{"formula": "monoclinic HfO2", "case": "defect pair of a Ti-for-Hf substitution and an Y-for-Hf substitution, in its lowest form at each charge", "xc": "hybrid DFT (HSE06)", "remark": "the pair may not be bound; the supercell may bias an open shell's anisotropy; not checked against measurements", "slope of the formation energy with tensile biaxial strain in the (001) plane (charge -3, Fermi level at the valence band top) [meV/%]": -282, "slope of the formation energy with tensile strain under uniaxial stress along [100] (charge -3, Fermi level at the valence band top) [meV/%]": -191}
{"formula": "alpha-quartz O2Si", "sg": "P3221, no. 154", "case": "defect pair of a C-for-Si substitution and a Ge-for-Si substitution, in its lowest form at each charge", "xc": "DFT (r2SCAN)", "remark": "the supercell may bias an open shell's anisotropy; not checked against measurements", "slope of the formation energy with tensile biaxial strain in the (001) plane (charge +1, Fermi level at the valence band top) [meV/%]": 59, "slope of the formation energy with tensile strain under uniaxial stress along [100] (charge +1, Fermi level at the valence band top, minimum over orientations) [meV/%]": 1, "slope of the formation energy with tensile strain under uniaxial stress along [100] (charge +1, Fermi level at the valence band top, maximum over orientations) [meV/%]": 63}
{"formula": "β-Ga2O3", "sg": "C2/m", "case": "Si on Ga's site next to Zn on Ga's site, in its lowest form at each charge", "xc": "DD-r2SCAN", "remark": "the supercell may bias an open shell's anisotropy; not checked against measurements", "slope of the formation energy with tensile biaxial strain in the (001) plane (charge +1, Fermi level at the valence band top) [meV/%]": -26, "slope of the formation energy with tensile strain under uniaxial stress along [100] (charge +1, Fermi level at the valence band top) [meV/%]": -30}
{"formula": "β-N4Si3", "case": "defect pair of a Hf-for-Si substitution and a Si-on-N antisite, in its lowest form at each charge", "xc": "hybrid DFT (HSE06)", "remark": "the supercell may bias an open shell's anisotropy; not checked against measurements", "slope of the formation energy with tensile biaxial strain in the (001) plane (charge -2, Fermi level at the valence band top) [meV/%]": -383, "slope of the formation energy with tensile strain under uniaxial stress along [100] (charge -2, Fermi level at the valence band top, minimum over orientations) [meV/%]": -196, "slope of the formation energy with tensile strain under uniaxial stress along [100] (charge -2, Fermi level at the valence band top, maximum over orientations) [meV/%]": 29}
{"formula": "cassiterite (O2Sn)", "case": "defect pair of a Ga-for-Sn substitution and an In-for-Sn substitution, in its lowest form at each charge", "xc": "DFT (r2SCAN)", "remark": "the supercell may bias an open shell's anisotropy; not checked against measurements", "slope of the formation energy with tensile biaxial strain in the (001) plane (charge -1, Fermi level at the valence band top) [meV/%]": -28, "slope of the formation energy with tensile strain under uniaxial stress along [100] (charge -1, Fermi level at the valence band top) [meV/%]": -6}
{"formula": "corundum (Al2O3)", "case": "defect pair of a Ge-for-Al substitution and a Zr-for-Al substitution, in its lowest form at each charge", "xc": "DFT (r2SCAN)", "remark": "the supercell may bias an open shell's anisotropy; not checked against measurements", "slope of the formation energy with tensile biaxial strain in the (001) plane (charge -1, Fermi level at the valence band top) [meV/%]": -884, "slope of the formation energy with tensile strain under uniaxial stress along [100] (charge -1, Fermi level at the valence band top) [meV/%]": -312}
{"formula": "N2OSi2", "sg": "Cmc21, no. 36", "case": "Sc-for-Si substitution, in its lowest form at each charge", "xc": "DD-r2SCAN", "remark": "the supercell may bias an open shell's anisotropy; not checked against measurements", "slope of the formation energy with tensile biaxial strain in the (001) plane (charge 0) [meV/%]": -201, "slope of the formation energy with tensile strain under uniaxial stress along [100] (charge 0) [meV/%]": -133}
{"formula": "HfZrO4", "sg": "Pc", "case": "Sr on Hf's site next to Ti on Hf's site, an ordered alloy, in its lowest form at each charge", "xc": "DD-r2SCAN", "remark": "the pair may not be bound; the supercell may bias an open shell's anisotropy; not checked against measurements", "slope of the formation energy with tensile biaxial strain in the (001) plane (charge -4, Fermi level at the valence band top) [meV/%]": -263, "slope of the formation energy with tensile strain under uniaxial stress along [100] (charge -4, Fermi level at the valence band top) [meV/%]": 1}
{"formula": "bixbyite O3Y2", "case": "defect pair of a Hf-for-Y substitution and a vacancy on the O sublattice, in its lowest form at each charge", "xc": "hybrid DFT (HSE06)", "remark": "the supercell may bias an open shell's anisotropy; not checked against measurements", "slope of the formation energy with tensile biaxial strain in the (001) plane (charge 0, minimum over orientations) [meV/%]": 39, "slope of the formation energy with tensile biaxial strain in the (001) plane (charge 0, maximum over orientations) [meV/%]": 47, "slope of the formation energy with tensile strain under uniaxial stress along [110] (charge 0, minimum over orientations) [meV/%]": -6, "slope of the formation energy with tensile strain under uniaxial stress along [110] (charge 0, maximum over orientations) [meV/%]": 42}
{"formula": "monoclinic O2Zr", "sg": "P21/c, no. 14", "case": "defect pair of a C-for-O substitution and a Cl-for-O substitution, in its lowest form at each charge", "xc": "hybrid DFT (HSE06)", "remark": "the supercell may bias an open shell's anisotropy; unreliable, as a carrier is only weakly bound; not checked against measurements", "slope of the formation energy with tensile biaxial strain in the (001) plane (charge -2, Fermi level at the valence band top) [meV/%]": -415, "slope of the formation energy with tensile strain under uniaxial stress along [100] (charge -2, Fermi level at the valence band top) [meV/%]": -128}
{"formula": "bixbyite In2O3", "sg": "Ia-3", "case": "Mo on In's site next to interstitial F, in its lowest form at each charge", "xc": "hybrid DFT (HSE06)", "remark": "the supercell may bias an open shell's anisotropy; not checked against measurements", "slope of the formation energy with tensile biaxial strain in the (001) plane (charge 0, minimum over orientations) [meV/%]": -21, "slope of the formation energy with tensile biaxial strain in the (001) plane (charge 0, maximum over orientations) [meV/%]": -5, "slope of the formation energy with tensile strain under uniaxial stress along [110] (charge 0, minimum over orientations) [meV/%]": -24, "slope of the formation energy with tensile strain under uniaxial stress along [110] (charge 0, maximum over orientations) [meV/%]": 16}